DFT results

Task: estimate the RPBE ΔSCF on r2SCAN+rVV10 geometries result for a surface Co atom (bonded to 7 Si, and to Cl of the adsorbate; 0.5 Å below the adsorbate-free surface's top heavy atom; one of 2 alike) beside reacted SiCl4 (split into Cl2Si (on Co) and 2 × Cl (on Co and Si)) on bare CoSi2(111), ending in a Si-Co-Si trilayer (coverage 0.91 per nm²) (remark: its lab check passed, but had no case like this; other products may be lower).
Answer: core-level Co 2p3/2 binding-energy shift (relative to the substrate's own line) -0.25 eV

Q: What does r2SCAN ΔSCF on r2SCAN+rVV10 geometries give for a surface Co atom (bonded to 9 Co, and to Si and Cl of the adsorbate; 0.2 Å above the adsorbate-free surface's top heavy atom) beside reacted Si(nPr)Cl3 (split into C3H7ClSi (on Co) and 2 × Cl (on Co)) on pristine Co(0001) (surface concentration Γ = 1.19 nm⁻²) (remark: its lab check passed, but had no case like this; other products may be lower; about the mean of a spin-split line)?
A: The core-level Co 2p3/2 binding-energy shift (relative to the substrate's own line) is -0.16 eV, the initial-state part of the Co 2p3/2 shift (relative to the substrate's own line) is -0.28 eV and the final-state (screening) part of the Co 2p3/2 shift (relative to the substrate's own line) is 0.12 eV.